- C6H5Cl2NO (P21/c, #14): r²SCAN+rVV10 average electron effective mass 2.50 m_0
- O7 Rb2 Te2 (Pbam, #55): DFT (r2SCAN) average electron effective mass 0.54 m_0
- Cd1 H4 K1 Li1 (P63, #173): DFT (r2SCAN) average electron effective mass 1.10 m_0
- Ge2 Li2 O5 (Ccc2, #37): DFT (r2SCAN) average electron effective mass 0.53 m_0
- Ag3 Hf1 Sc3 Te8 (R-3m, #166): r²SCAN+rVV10 average electron effective mass 0.65 m_0
- Ac1 K3 La2 Te6 (C2/m, #12): r²SCAN+rVV10 average electron effective mass 0.56 m_0
- Br6 S2 Sn5 (C2/m, #12): r²SCAN+rVV10 average electron effective mass 0.51 m_0
- Ba2 F2 O2 (C2/m, #12): DFT (r2SCAN) average electron effective mass 0.92 m_0
- Hf1 O4 Sn1 (I-4m2, #119): DFT (r2SCAN) average electron effective mass 0.45 m_0
- In2 O6 Pb1 Rb2 (C2/m, #12): DFT (r2SCAN) average electron effective mass 0.39 m_0
- Ag2 F5 In1 (Pnma, #62): DFT (r2SCAN) average electron effective mass 0.42 m_0
- Cu1 In1 Se4 Sn1 (Imma, #74): r²SCAN+rVV10 average electron effective mass 0.12 m_0
- Ba2YAg5S6 (C2/m): DFT (r2SCAN) average electron effective mass 0.59 m_0
- Ba4 F1 K1 O14 Ti5 (P4/mmm, #123): DFT (r2SCAN) average electron effective mass 0.88 m_0
- Cs2Pd(N3)4 (P21/c): DFT (r2SCAN) average electron effective mass 12.00 m_0
- Br1 Cl3 Fr1 (P1, #1): r²SCAN+rVV10 average electron effective mass 0.64 m_0
- Br6 Cr1 Cs2 Tl1 (Fm-3m, #225): r²SCAN+U+rVV10 average electron effective mass 5.50 m_0
- C19H13Br2N3O2 (C2/c, #15): r²SCAN+rVV10 average electron effective mass 10.00 m_0
- Cl9 K3 Mn2 Sn1 (P-3m1, #164): r²SCAN+U+rVV10 average electron effective mass 1.20 m_0
- P2 Pb1 Rb4 Se8 (Ibam, #72): r²SCAN+rVV10 average electron effective mass 1.00 m_0
- Pb1 Rb2 S4 U1 (P2/m, #10): r²SCAN+rVV10 average electron effective mass 5.50 m_0
- Mn15O20Br6 (Fm-3m): r²SCAN+U average electron effective mass 7.50 m_0
- Ba4Ta2O9 (P-3c1): DFT (r2SCAN) average electron effective mass 1.40 m_0
- wurtzite-derived MgGeN2: DFT (r2SCAN) average electron effective mass 0.27 m_0